Calculated properties

Crystal & Space group & Functional & Remark & Result \\
\hline
Ac4Cu3AgO4SeS3 & Cm & r²SCAN & - & hole conductivity effective mass (directional harmonic mean) 0.795 mₑ; excess enthalpy over a mechanical mixture of I4mm Ac$_4$Cu$_4$O$_4$SeS$_3$ and I4mm Ac$_4$Ag$_4$O$_4$SeS$_3$ 11.65 meV/atom \\
FrLiHgSe$_2$ & No. 119 & GGA-PBEsol & - & hole conductivity effective mass (directional harmonic mean) 0.297 mₑ; Voigt–Reuss–Hill shear modulus 15.00 GPa; Hill-averaged Young's modulus 37.53 GPa; second-order elastic constant C$_{11}$ 54.61 GPa; second-order elastic constant C$_{12}$ 10.35 GPa \\
ThNiPb & No. 216 & DFT-LDA & doubtful: the gap is so narrow that the bands may be inverted & hole conductivity effective mass (directional harmonic mean) 0.295 mₑ \\
Li$_2$AcBS$_4$ & No. 121 & GGA-PBEsol & - & hole conductivity effective mass (directional harmonic mean) 0.733 mₑ; Voigt–Reuss–Hill shear modulus 35.01 GPa; Hill-averaged Young's modulus 89.57 GPa; second-order elastic constant C$_{11}$ 120.1 GPa; second-order elastic constant C$_{12}$ 43.42 GPa \\